{"formula": "the gas-phase dissociation WCl5(NiPr2)⁺ → WCl5 + NiPr2⁺ (rearranged)", "xc": "ωB97M-V//ωB97X-D3(BJ)", "remark": "not checked against measurements; the ion is at best metastable", "dissociation energy at 0 K [eV]": -2.25}
{"formula": "formerly bare GaN(10-10) after exchanging 2.0 N per nm² for F at 3 F per N", "case": "reaction N(surface) + 3 HF(g) → 3 F(surface) + NH3(g), A = 0.99 nm² per surface cell", "xc": "RPBE//r2SCAN+rVV10", "remark": "not checked against measurements", "mean reaction energy (from zero up to this coverage) [eV]": -3.30, "mean reaction energy (from 1.0 per nm² up to this coverage) [eV]": -2.99}
{"formula": "reaction Ni(CH2CHCH2)2* + H* → Ni(CH2CHCH2)* + CH3CHCH2* on Ni/Si-terminated NiSi(111) precovered with 2.6 H per nm²", "case": "lateral cell area: 1.16 nm²", "xc": "optB88-vdW//rev-vdW-DF2", "remark": "the same calculation in rev-vdW-DF2 missed its lab check on clean surfaces' barriers; the layer rearranges into a higher form than its reference, and a lower one may exist", "activation barrier from the separately adsorbed reactants [eV]": 0.63, "energy of the transition state less that on the clean surface, both relative to the gas [eV]": 0.37}
{"formula": "surface reaction CH3CH2OH(ads) → CH3CH2O(ads) + H(ads) on Rh(111) precovered with 1.9 ethylcyclopentadienyl groups per nm²", "case": "lateral cell area: 1.57 nm²", "xc": "RPBE//rev-vdW-DF2", "remark": "it binds differently on the clean surface; the clean surface's cell may differ in width", "energy of the transition state less that on the clean surface, both relative to the gas [eV]": 0.05}
{"formula": "aqueous cleavage of the Si-Si bond of SiF3-SiH2CH3 (a cluster model of carbon-doped silicon) by water", "case": "in neat water with 3 additional explicit waters, associative route", "xc": "B3LYP-D4/C-PCM", "remark": "this method missed its lab check; a lower path may exist", "Gibbs energy rise at 25 °C (between the two points that set ωB97M-V's barrier) [kJ/mol]": 150.7}
{"formula": "amorphous InZnO_x (In/Zn = 2/1)", "case": "In atom (bonded to 6 O; 3.83 Å from the defect) at interstitial H (charge -1; as a hydroxyl; nearest metals Zn at 2.1 Å, Zn at 2.4 Å, In at 2.7 Å, In at 2.8 Å and In at 2.9 Å)", "xc": "HSE06 on r2SCAN geometries", "remark": "such values missed their lab check, which had only other elements; a learned potential made the glass; it may ionize in a larger cell; metals trap two of the electrons, and in HSE06 such forms are almost never as stable as charge +1", "quadrupole coupling C_Q of ¹¹⁵In [MHz]": 130}
{"formula": "a-In–Ga–Zn–O with cation ratio In:Ga:Zn = 3:1:1", "case": "O atom (bonded to 4 In at 2.05 to 2.22 Å), defect-free, melt-quenched sample 7", "xc": "LAK on r2SCAN geometries", "remark": "such values missed their lab check; a learned potential made the glass", "quadrupole coupling C_Q of ¹⁷O [MHz]": -2.25}
{"formula": "amorphous HfO2 with 6.7 OH per nm²", "case": "Ta atom (in C8H24N4Ta; bonded to 4 N, and to 2 O of the surface) of the adsorbed product of the step O-H* + Ta(NMe2)5 → O-Ta(NMe2)4* + HNMe2, coverage 0.84 per nm²", "xc": "r2SCAN on r2SCAN+rVV10 geometries", "remark": "one small patch, and a learned potential made the glass; the product may have lower forms", "Bader charge of Ta (ground state) [e]": 2.69, "Bader charge of Ta (with the core hole, counting its charge) [e]": 2.42, "adsorbate's gain of Bader electrons with the core hole (which overstates the charge transfer)": 0.30}
{"formula": "amorphous In-Ga-Zn oxide (In:Ga:Zn = 1:3:6)", "case": "H atom (neighbours Zn at 1.61 Å (which has 3 O), Zn at 1.87 Å (4 O); nearest O at 2.69 and 2.83 Å) at an O vacancy holding one H (charge -1; as H on metal; the missing O was bonded to 2 Ga and 2 Zn; nearest metals Zn at 1.8 Å, Zn at 2.2 Å, Ga at 2.7 Å, Ga at 3.1 Å and Ga at 3.4 Å)", "xc": "LAK on r2SCAN geometries", "remark": "such values missed their lab check, which had only other elements; a learned potential made the glass; it may ionize in a larger cell; metals trap two of the electrons, and in HSE06 such forms are almost never as stable as charge +1", "quadrupole coupling C_Q of ²H [MHz]": 0.072, "field-gradient asymmetry η": 0.11}
{"formula": "bixbyite indium oxide", "case": "substitutional C on the O site complexed with substitutional Ga on the In site, charge +3, spin 1/2, on the In site with 6 O at a mean 2.19 Å, about C1 symmetry, nucleus: Ga with 3 O at 1.85 to 1.86 Å and 1 C at 1.91 Å, part of the defect, 3.31 Å from the atom with the most spin", "xc": "DD-PBE0 on HSE06 geometries", "remark": "probably depends on the cell's size", "quadrupole coupling eQVzz/h of ⁶⁹Ga [MHz]": 37.9, "net spin on the atom (in its Voronoi cell) [electrons]": 0.031}
{"formula": "a single V adatom on bare tetragonal W2N(001), of the β-Mo2N type", "xc": "rev-vdW-DF2", "remark": "the same calculation in r2SCAN+rVV10 missed its lab check on metal adatoms; functionals disagree on its spin; the surface is metastable, as it has a lower form; one such structure, met by chance", "adsorption energy from the free atom, once it has entered or rearranged the surface [eV]": -5.656}
{"formula": "a-In–Ga–Zn–O with cation ratio In:Ga:Zn = 3:2:1", "case": "O atom (bonded to 1 In and 2 Ga; 2.39 Å from the defect) at an O vacancy (charge +2; the missing O was bonded to 1 In and 2 Ga; nearest metals Ga at 1.7 Å, In at 2.3 Å, Ga at 2.9 Å, Ga at 3.0 Å and In at 3.5 Å)", "xc": "r2SCAN", "remark": "not checked against measurements; a learned potential made the glass; without the cell's charged background, about 0.2 eV higher per unit of positive charge; with the core hole its sign may differ", "initial-state O 1s binding-energy shift (relative to its element's mean in the defect-free film) [eV]": 0.62, "initial-state O 1s binding-energy shift (relative to the same atom without the defect) [eV]": 0.22}
{"formula": "TaN (tantalum nitride)", "sg": "#225", "case": "freestanding NW (wire axis ∥ [110], D = 0.42 nm), 4 atoms per unit cell, composition Ta2N2, T = 300 K, transport along the wire axis", "xc": "RPBE on rescaled r2SCAN geometries", "remark": "not checked against measurements; another spin state competes", "ballistic conductance [G₀]": 2.05, "ballistic conductance per cross-sectional area [×10¹⁵ S/m²]": 1.14, "ratio to the bulk's ballistic conductance per area": 0.707, "ratio to the bulk's conductivity (at the same constant relaxation time)": 0.477, "share of the ballistic conductance in the majority spin channel [%]": 71}
{"formula": "a-In–Ga–Zn–O with cation ratio In:Ga:Zn = 1:1:4", "case": "Zn atom (bonded to 4 O; 3.37 Å from the defect) at interstitial H (charge -1; as a hydroxyl; nearest metals Zn at 2.5 Å, Zn at 2.5 Å, Zn at 2.5 Å, Zn at 2.8 Å and Ga at 3.2 Å)", "xc": "r2SCAN", "remark": "not checked against measurements; a learned potential made the glass; it may ionize in a larger cell; metals trap two of the electrons, and in HSE06 such forms are almost never as stable as charge +1; without the cell's charged background, about 0.2 eV higher per unit of positive charge; with the core hole its sign may differ", "initial-state Zn 1s binding-energy shift (relative to its element's mean in the defect-free film) [eV]": -0.27, "initial-state Zn 1s binding-energy shift (relative to the same atom without the defect) [eV]": -0.17}
{"formula": "MoC", "sg": "P-6m2", "case": "Bi on C's site", "xc": "r2SCAN", "remark": "not checked against measurements", "solution energy (against bulk Bi and diamond) [eV]": 10.09}
{"formula": "Ga dangling bond with two As and one O back-bond near the Al2O3/cation-terminated In0.5Ga0.5As(001) interface", "case": "0.5 Å into the In0.5Ga0.5As from interface 2, the lower cation-terminated (001) face of In0.5Ga0.5As against Al2O3, total charge 0, reaction: Ga-F + H2O → Ga-OH + HF", "xc": "RPBE", "remark": "one path at one site in one model; an end point may not be fully relaxed; the path dips below its start; not checked against measurements", "energy of the initial state relative to the neutral passivated site alone and H2O in the gas [eV]": 0.84}
{"formula": "Si0.5Ge0.5(100)(2×1) with two Cl per dimer (one on each atom)", "case": "etch step (*Si)2SiCl2 + HCl(g) → (*Si)SiCl3 + *SiH (HCl breaking the Si-Si back bond; once the site has reacted with 1 HCl), silicon atom with starting bonds of 2.06 and 2.07 Å to chlorine and 2.36 and 2.38 Å to silicon, losing the 2.38 Å bond, 1.22 nm² simulation cell", "xc": "rev-vdW-DF2//r2SCAN+rVV10", "remark": "not checked against measurements; includes the strain of a crowded layer; one random arrangement of the alloy", "adsorption energy before reaction (negative if bound) [eV]": -0.17, "reaction energy (from the separated reactants to the product, at the best site found) [eV]": -0.64}
{"formula": "Si vacancy with added 2 H near the interface of pseudomorphic Si0.75Ge0.25 on Si(001)", "case": "3.4 Å from interface 1 on the Si side", "xc": "HISS", "remark": "one site in one model; not checked against measurements", "binding energy (positive if bound) relative to 2 free H atoms (charge +2 before and after) [eV]": 6.14, "binding energy (positive if bound) relative to 2 free H atoms (charge +1 before and after) [eV]": 6.36, "binding energy (positive if bound) relative to 2 free H atoms (charge -1 before and after) [eV]": 6.38, "binding energy (positive if bound) relative to 2 free H atoms (charge -2 before and after) [eV]": 5.99, "binding energy (positive if bound) relative to 2 free H atoms (Fermi level at the VBM of Si0.75Ge0.25) [eV]": 6.36, "binding energy (positive if bound) relative to 2 free H atoms (Fermi level at the CBM of Si0.75Ge0.25) [eV]": 6.14}
{"formula": "WS2 (tungsten disulfide)", "case": "primary S recoil, 2H, bonded to 3 W, 150 atoms at 0 K, r2SCAN+rVV10 lattice, kick [0.7 0.3 -1 0.48], 31° off bond, 0.8 Å impact parameter with the S atom 4.4 Å ahead", "xc": "r2SCAN molecular dynamics", "remark": "not checked against measurements; from the kinematics of one head-on collision with a free atom", "minimum Xe ion energy to give the threshold recoil (for any lasting damage) [eV]": 85.3, "minimum electron energy to give the threshold recoil (for any lasting damage) [keV]": 521}
{"formula": "amorphous InZnO_x (In/Zn = 1/3)", "case": "O atom (bonded to 3 In and 1 Zn; 2.72 Å from the defect) at an O vacancy holding one H (charge -1; as H on metal; the missing O was bonded to 1 In and 3 Zn; nearest metals Zn at 1.3 Å, In at 2.0 Å, Zn at 2.1 Å, Zn at 2.3 Å and Zn at 3.1 Å)", "xc": "LAK on r2SCAN geometries", "remark": "such values missed their lab check; a learned potential made the glass; it may ionize in a larger cell; metals trap two of the electrons, and in HSE06 such forms are almost never as stable as charge +1", "quadrupole coupling C_Q of ¹⁷O [MHz]": 1.47}
{"formula": "wurtzite aluminum nitride", "case": "substitutional O on the N site complexed with substitutional Sc on the Al site, charge 0, spin 1/2, about C1 symmetry, nucleus: Al with 4 N at 1.87 to 1.90 Å, 5.31 Å from the atom with the most spin", "xc": "PBEsol on HSE06 geometries", "remark": "the isotropic part lacks core polarization", "isotropic ²⁷Al hyperfine coupling a [MHz]": 34.8, "axial ²⁷Al hyperfine coupling b (A∥ = a + 2b) [MHz]": 1.47}
{"formula": "amorphous phase of ZnSnO3", "case": "reaction Zn-O + H2 → Zn-H + H-O of one molecule with one Zn-O bond, averaged over 3 representative bonds", "xc": "r2SCAN+rVV10", "remark": "this method missed its lab check on reaction energies; a learned potential made the glass; the search is unsure in glasses with a metal; reducing the cations instead may be far more favourable; at some sites the attacked bond doesn't fully break; at some sites the energy may include a settling of the glass", "reaction energy (from the free gas and the empty glass, negative if favourable) [eV]": 1.22}
{"formula": "pristine copper (100) substrate", "case": "Si atom (in Cl5Si2; bonded to 3 Cl and Si) of reacted Si2Cl6 (split into Cl5Si2 (on Cu) and Cl (on Cu)), coverage = 0.99/nm2", "xc": "r2SCAN ΔSCF on r2SCAN+rVV10 geometries", "remark": "its lab check passed, but had no case like this; other products may be lower", "core-level Si 2p3/2 binding energy (from the Fermi level, calibrated to one measured line) [eV]": 102.26}
{"formula": "Co(iPr-dad)2 adsorbed on Co/Si-terminated CoSi(100) precovered with 10.2 H per nm²", "case": "1.56 nm² cell, iPr-dad: 1,4-diisopropyl-1,4-diazabutadiene", "xc": "rev-vdW-DF2", "remark": "this method missed its lab check on clean surfaces; it binds differently on the clean surface", "change in adsorption energy from the clean surface (positive if weaker) [eV]": 0.86}